{"compound": "RbGaP", "space_group": "C2/m", "system": "(010) surface, 4.0 Å film", "method": "hybrid DFT (HSE06)", "specific surface energy [J/m²]": 0.30}
{"compound": "RhRuTe4 (010)", "space_group": "P2_1/c", "system": "12.8 Å thick layer", "method": "DFT (PBEsol)", "average DOS within approximately ±0.2 eV of the Fermi level [states/eV per atom]": 0.468}
{"compound": "β-TaNO", "space_group": "P21/c", "system": "Cu substituting for Ta, 1 in 8", "method": "r2SCAN+rVV10", "ΔE_sub [eV]": 10.18}
{"compound": "BiAlO4", "space_group": "Cmmm", "system": "neutral Al-on-Bi antisite defect, 24 atoms per supercell", "method": "HISS", "calculated widest band gap in the vicinity of the Fermi level [eV]": 2.578, "calculated energy gap between occupied and unoccupied states [eV]": 2.336, "total spin moment per cell [Bohr magnetons]": 2, "maximum local spin moment [Bohr magnetons]": 0.834}
{"compound": "NaMo6Se8", "space_group": "R-3", "system": "neutral Se vacancy (next to 4 Mo), 30-atom cell, from the pure elements", "method": "PET-OMAD-S (machine-learned potential)", "defect formation energy [eV]": 2.92}
{"compound": "Fe4ZrSi2", "space_group": "P4_2/mnm", "method": "DFT (LDA)", "average DOS within approximately ±0.4 eV of the Fermi level [states/eV per atom]": 0.940, "spin polarization near the Fermi level [%]": 0.46, "maximum local spin moment [Bohr magnetons]": 0.987}
{"compound": "stannite ZnCu2GeSe4", "system": "Zn-site Si, sublattice concentration 1/4", "method": "hybrid DFT (HSE06)", "calculated energy gap between occupied and unoccupied states [eV]": 0.000}
{"compound": "SnZn2GeN4", "space_group": "I-4", "system": "Zn-site Al (site 1 of 2), sublattice concentration 1/8", "method": "DFT (r2SCAN)", "calculated widest band gap in the vicinity of the Fermi level [eV]": 1.136, "calculated energy gap between occupied and unoccupied states [eV]": 0.000}
{"compound": "In2Hf6S (111)", "space_group": "Fm-3m", "system": "10.5 Å thick layer", "method": "PET-OMAD-S+D3(BJ) (machine-learned potential)", "specific surface energy [J/m²]": 2.31}
{"compound": "Al2NiCuAg4Te8", "space_group": "C2", "method": "PET-OMat-S (machine-learned potential)", "isotropic aggregate VS [km s⁻¹]": 1.012, "Debye temperature from elastic constants [K]": 110.8}
{"compound": "Sn2OFBr (110)", "space_group": "Cmme", "system": "7.7 Å thick layer", "method": "hybrid DFT (HSE06)", "avg. NN distance rNN [Å]": 2.280, "film thickness t from the outermost nuclear positions [Å]": 5.930, "shortest interatomic distance d_min [Å]": 2.045}
{"compound": "CrNb2Ta2C5", "space_group": "R-3m", "system": "Ta-site Hf, sublattice concentration 1/8", "method": "DFT (PBEsol)", "average DOS within approximately ±0.4 eV of the Fermi level [states/eV per atom]": 0.416, "spin polarization near the Fermi level [%]": 22.87, "total spin moment per cell [Bohr magnetons]": 6.475, "maximum local spin moment [Bohr magnetons]": 1.567}
{"compound": "TaN (110)", "space_group": "I4_1md", "system": "13.3 Å thick layer", "method": "MS0", "remark": "doubtful: it includes the strain energy of another functional's geometry", "specific surface energy [J/m²]": 3.05}
{"compound": "PtMo5Nb6 (001)", "space_group": "Immm", "system": "6.8 Å thick layer", "method": "hybrid DFT (HSE06)", "WF [eV]": 4.71}
{"compound": "Mo2Ti2S7Te", "space_group": "P3m1", "system": "Ti-site Zr (3-fold site), sublattice concentration 1/8", "method": "DFT (LDA)", "average DOS within approximately ±0.4 eV of the Fermi level [states/eV per atom]": 0.376, "spin polarization near the Fermi level [%]": 7.26, "total spin moment per cell [Bohr magnetons]": 2.046, "maximum local spin moment [Bohr magnetons]": 0.519}
{"compound": "AlGa3PAs3 (11-20)", "space_group": "P3m1", "system": "5.9 Å thick layer", "method": "r2SCAN+D4", "electron affinity (EA) [eV]": 4.47}
{"compound": "V2Fe3Si", "space_group": "P63/mmc", "method": "MACE-MPA-0 (machine-learned potential)", "ΔHf [eV/atom]": -0.34}
{"compound": "Pt2Ta (110)", "space_group": "I4/mmm", "system": "4.8 Å thick layer", "method": "DFT (r2SCAN)", "specific surface energy [J/m²]": 1.89}
{"compound": "famatinite-type Cu3AsSe4", "method": "hybrid DFT (HSE06)", "average DOS within approximately ±0.4 eV of the Fermi level [states/eV per atom]": 0.117}
{"compound": "ordered Ga0.75Al0.25P", "space_group": "I2_12_12_1", "system": "Al-site In, sublattice concentration 1/4", "method": "hybrid DFT (HSE06)", "calculated widest band gap in the vicinity of the Fermi level [eV]": 2.252, "calculated energy gap between occupied and unoccupied states [eV]": 2.252}
{"compound": "Cu4YP2", "space_group": "P4_2/mnm", "system": "neutral Cu-on-Y antisite defect, pure-element reservoirs, 28-atom supercell", "method": "PET-OMAD-S (machine-learned potential)", "defect formation energy [eV]": 4.22}
{"compound": "ZrHfS2Te2", "system": "Hf-site Nb in a sheet, sublattice concentration 1/6", "method": "hybrid DFT (HSE06)", "remark": "doubtful: it includes the strain energy of another functional's geometry", "ΔE_sub [eV]": 2.07}
{"compound": "Pd9ZnBi2", "space_group": "P4/mmm", "system": "neutral Pd-on-Bi antisite, 24-atom cell", "method": "DFT (PBEsol)", "average DOS within approximately ±0.4 eV of the Fermi level [states/eV per atom]": 0.790}
{"compound": "RuLiF6", "space_group": "P312", "system": "neutral interstitial He, pure-element reservoirs, 24-atom supercell", "method": "MS-B86bl", "remark": "doubtful: it includes the strain energy of another functional's geometry", "defect formation energy [eV]": 0.97}
{"compound": "Au2AgZn", "space_group": "R-3m", "system": "(11-20) surface, 13.1 Å film", "method": "SG4", "remark": "doubtful: it includes the strain energy of another functional's geometry", "specific surface energy [J/m²]": 1.19}
{"compound": "La4Ba2Sb3O2", "space_group": "I4/mmm", "method": "WC", "ΔHf [eV/atom]": -1.83}
{"compound": "ordered Fe3Sn0.5Si0.5", "space_group": "P4/mmm", "system": "Fe-site Cu (8-fold site), sublattice concentration 1/24", "method": "DFT (PBEsol)", "ΔE_sub [eV]": 0.65}
{"compound": "Sn8Pd5Ni", "space_group": "P1", "method": "hybrid DFT (HSE06)", "average DOS within approximately ±0.4 eV of the Fermi level [states/eV per atom]": 0.323}
{"compound": "MoScB2", "space_group": "Amm2", "method": "DFT (r2SCAN)", "ΔHf [eV/atom]": -0.64}
{"compound": "HgCd2MgS4", "space_group": "Pm", "method": "WC", "calculated widest band gap in the vicinity of the Fermi level [eV]": 1.156, "calculated energy gap between occupied and unoccupied states [eV]": 1.156}
{"compound": "Ta2Si", "space_group": "I4/mcm", "system": "Si-site Cd, sublattice concentration 1/8", "method": "r2SCAN-L", "remark": "doubtful: it includes the strain energy of another functional's geometry", "ΔE_sub [eV]": 3.62}
{"compound": "Cu4RhTa", "space_group": "F-43m", "system": "neutral interstitial H, 24 atoms per supercell", "method": "rev-vdW-DF2", "average DOS within approximately ±0.4 eV of the Fermi level [states/eV per atom]": 0.381}